First-principles data

| crystal | system | functional | remark | result |
|---|---|---|---|---|
| cubic CdS(111)B grown on cubic AlAs(111)A, lattice match 3 | - | r²SCAN+rVV10 | - | work of separation (WoS) 2.19 J m⁻²; minimum film–substrate interatomic distance 2.29 angstrom; potential step due to the interface dipole 0.46 eV |
| interface between MnSi and Si(111), with segregated Se | - | r²SCAN with HSE06 band edges | this method failed its lab check | n-type barrier height 0.41 eV; p-type barrier height 0.70 eV |
| Os3Pt on amorphous HfO2 | - | r²SCAN | a learned potential made the glass | vacuum WF of the gate electrode with the dielectric removed 4.936 eV; ideal work of separation with unrelaxed surfaces 2.160 J m⁻² |
| Pt/GaN junction, Pt(311) on GaN(10-10), with Si_Ga at the interface | 2.02×10¹⁴ cm⁻² | HSE | a lone dopant may differ; an idealized interface; the same calculation in r2SCAN failed its lab check on Si and Ge | Schottky barrier height change for electrons relative to the clean interface -0.68 eV |
| cubic Au(111) grown on trigonal Co₂AlSi₂(0001) | - | r²SCAN+rVV10 | - | work of interfacial separation 2.44 J m⁻²; shortest distance across the interface 2.35 angstrom; contact potential difference (CPD) 0.14 eV |
| β-Ga₂O₃–β-AlIn₀.₂₅Ga₀.₇₅O₃ heterointerface, strained to β-Ga₂O₃ (001) | - | a dielectric-dependent hybrid + spin-orbit coupling | this method failed a lab check: barrier for holes | band offset VBM(first layer) − VBM(second layer) 0.138 eV |
| tetragonal TiH₂(112) on a cubic GeTe(100) substrate | - | r²SCAN+rVV10 with HSE06 band edges | this method failed a lab check: a barrier's change between two metals on one substrate | n-type barrier height 0.16 eV; p-type barrier height 0.12 eV |
| Ta2AlC on H-terminated diamond(111) | - | r²SCAN | - | interfacial energy 2.09 J m⁻² |
| Hf₀.₆Zr₀.₄O₂/GaAs interface | - | dielectric-dependent PBE0 | a learned potential made the glass; this method failed its lab check | calculated insulator bandgap E_g 5.797 eV |
| TaN(10-11) [P-62m] grown on cubic HfO₂(110) | - | r²SCAN+rVV10 | this method failed a lab check: work of separation | work of interfacial separation 2.01 J m⁻² |
| orthorhombic CaNb₂O₄(010)/orthorhombic SiSe₂(100) heterojunction | - | r²SCAN+rVV10 with HSE06 band edges | - | band offset VBM(film) − VBM(substrate) 2.53 eV; band offset CBM(film) − CBM(substrate) 1.96 eV |
| interface between Sb and Ga₂AsSb(001) | - | r²SCAN with HSE06 band edges | this method failed a lab check: a barrier's change between two contacts on one III–V crystal; this method failed a lab check: a barrier's change between two nitrides or other such compounds on Si or Ge | n-type barrier height 0.17 eV; p-type barrier height 0.24 eV |